First-principles data

According to DFT-PBEsol, HgSnAs (C2) has a formation enthalpy of 0.08 eV atom⁻¹.
At the rev-vdW-DF2 level, Pb5SnSe3S3 (P4/mmm, #123) shows a formation enthalpy of -0.59 eV atom⁻¹.
According to MS-B86bl, AuNi4In (P-6m2) (remark: doubtful: it includes the strain energy of another functional's geometry) has a formation enthalpy of 0.10 eV atom⁻¹.
At the N12 level, Co5Ru2 (C2/m) (remark: doubtful: it includes the strain energy of another functional's geometry) shows a formation enthalpy of 0.11 eV atom⁻¹.
At the DFT (r2SCAN) level, Co7Ir (I4/mmm, #139) shows a formation enthalpy of -0.01 eV atom⁻¹.
At the DFT-PBEsol level, ordered HgSe0.4Te0.6 (Immm, #71) shows a formation enthalpy of -0.07 eV atom⁻¹.
According to OFR2, Ni4SnSb (P4mm, #99) has a formation enthalpy of -0.15 eV atom⁻¹.
According to PET-OMat-S (machine-learned potential), Sc4As2PSe (P4/mmm) has a formation enthalpy of -1.49 eV atom⁻¹.
At the DFT-PBEsol level, ordered RuSi0.5Ge0.5 (P-3m1, #164) shows a formation enthalpy of -0.49 eV atom⁻¹.
According to MACE-MPA-0 (machine-learned potential), RbKTe5 (Cm, #8) has a formation enthalpy of -0.56 eV atom⁻¹.
According to DFT (r2SCAN), MgTaCo2 (Fm-3m, #225) has a formation enthalpy of -0.10 eV atom⁻¹.
According to MACE-MPA-0 (machine-learned potential), Mn2Pt2Ni5 (C2/m, #12) has a formation enthalpy of -0.08 eV atom⁻¹.
At the r²SCAN+rVV10 level, CdMnSn (P4/nmm, #129) (remark: not the ground state) shows a formation enthalpy of -0.04 eV atom⁻¹.
At the DFT (r2SCAN) level, Cu3Ge (P63/mmc) shows a formation enthalpy of 0.01 eV atom⁻¹.
According to DFT (r2SCAN), TiAl7 (Fm-3m, #225) has a formation enthalpy of -0.15 eV atom⁻¹.
According to SCAN+rVV10, In2Au4SbAs (I4/mmm) has a formation enthalpy of -0.16 eV atom⁻¹.
At the DFT (r2SCAN) level, Mn3Fe2Pt (P3m1, #156) (remark: not the ground state) shows a formation enthalpy of 0.03 eV atom⁻¹.
According to SevenNet-0+D3(BJ) (machine-learned potential), C10H6Br6N2O2 (P-1) (remark: doubtful: it relaxed to a cell whose proportions differ from the given one's by over 8%) has a formation enthalpy of -0.23 eV atom⁻¹.
As measured, U3O8 (Amm2) has a formation enthalpy of -3536 kJ/mol (298 K, combustion calorimetry). At the hybrid DFT (HSE06) level, hexagonal triuranium octaoxide (started as P-62m) (remark: doubtful: it includes the strain energy of another functional's geometry) shows a formation enthalpy of -3.40 eV atom⁻¹.
At the r²SCAN+SOC level, BaZnGa2 (Cmcm, #63) shows a formation enthalpy of -0.42 eV atom⁻¹.
According to LAK, Ba2BiInS5 (Cmc21) (remark: doubtful: it includes the strain energy of another functional's geometry) has a formation enthalpy of -1.53 eV atom⁻¹.
According to PET-OMat-S (machine-learned potential), TaHg3 (P-6m2, #187) has a formation enthalpy of 0.35 eV atom⁻¹.
At the DFT (LDA) level, Ta4Pt5 (I4/mmm) (remark: doubtful: it includes the strain energy of another functional's geometry) shows a formation enthalpy of -0.52 eV atom⁻¹.
According to DFT-PBEsol, AgCu8In3 (R3m) has a formation enthalpy of -0.01 eV atom⁻¹.